## AB-type thermal ALD of Ru on Ru(0001) (A = Ru(CO)5, B = 1,3-cyclohexadiene), doses: 10 Pa for 2 s then 100 Pa for 10 s, with 5 s purges, chd: 1,3-cyclohexadiene
a mean-field microkinetic model on RPBE//rev-vdW-DF2 (worse than guessing on published processes) results
remark: this model missed its lab check; the model has no sink for the precursor's carbon, so any that stays limits growth; unlimited, CVD-like growth from an endless supply of gas, with solid C favoured
net Ru growth per cycle (100 °C): 770 atoms/nm²
net Ru growth per cycle (200 °C): 86000 atoms/nm²
net Ru growth per cycle (300 °C): 140000 atoms/nm²
net Ru growth per cycle (400 °C): 130000 atoms/nm²

## thermal ALD of RuSi using RuCl4 followed by SiHCl3 and then H2 on Ru/Si-terminated CsCl-type RuSi(110), doses: 10 Pa for 2 s then 100 Pa for 10 s then 100 Pa for 10 s, with 5 s purges
a mean-field microkinetic model on RPBE//rev-vdW-DF2 (worse than guessing on published processes) results
remark: this model missed its lab check; growth from the precursor alone may be false; some by-products' volatility is assumed; self-limited growth, off the film's composition; not yet steady
net Ru growth per cycle (100 °C): 0.56 atoms/nm²
net Si growth per cycle (100 °C): 0.00 atoms/nm²